Simulation summary

According to r2SCAN+rVV10, the reaction Hf-O-H* + HfCl4 → Hf-O-HfCl3* + HCl (next cycle's ligand exchange; following O-H* + HfCl4 → O-HfCl3* + HCl and then O-HfCl3* + H2O → O-HfCl2(OH)* + HCl and then O-HfCl2(OH)* + H2O → O-HfCl(OH)2* + HCl and then O-HfCl(OH)2* + H2O → O-Hf(OH)3* + HCl; the grafted Hf is bonded to one O and one OH of the surface) on α-cristobalite SiO2(101) with 4.9 single silanols per nm² (1.63 nm² cell) (remark: not checked against measurements) has a ΔE$_{ads}$ before reaction (negative if bound) of -2.03 eV, an overall reaction energy, from separated reactants to separated products of -0.71 eV, a reaction energy excluding product desorption (separated reactants to adsorbed products) of -0.87 eV and a product desorption energy of 0.16 eV.
At the RPBE//r2SCAN+rVV10 level, the reaction Si-H* + MoCl5 → Si-Cl* + MoHCl4 (ligand's swap with surface hydrogen) on Si(100)-(2×1), with one H on each dimer atom (1.18 nm² cell) (remark: not checked against measurements) shows a ΔE$_{ads}$ before reaction (negative if bound) of 0.50 eV, an overall reaction energy, from separated reactants to separated products of -0.16 eV, a reaction energy excluding product desorption (separated reactants to adsorbed products) of 0.20 eV and a product desorption energy of -0.35 eV.